Calculated properties

formula & functional & remark & result \\
\hline
Pm-3n trichromium silicide (100) on I4_1/amd zirconium silicate (110) & r2SCAN+rVV10 & - & minimum atom–atom distance between film and substrate 1.93 angstrom; interface dipole potential -0.36 eV \\
crystalline CuRu on amorphous HfSiO4 with 7 O/nm² between them & DFT (r2SCAN) & a learned potential made the glass & Φm of the separated electrode 5.793 eV; work of adhesion Wad for rigid separation 1.029 J m-2 \\